* underdense amorphous InGaZnO4 of density 5.24 g/cm³, Zn atom (bonded to 5 O; 2.75 Å from the defect) at interstitial H (charge -1; as a hydroxyl; nearest metals Zn at 2.4 Å, In at 2.7 Å, Zn at 2.8 Å, In at 2.9 Å and In at 2.9 Å): LAK on r2SCAN geometries (remark: such values missed their lab check; a learned potential made the glass; it may ionize in a larger cell; metals trap two of the electrons, and in HSE06 such forms are almost never as stable as charge +1) ⁶⁷Zn NMR quadrupolar coupling parameter C_Q 17.0 MHz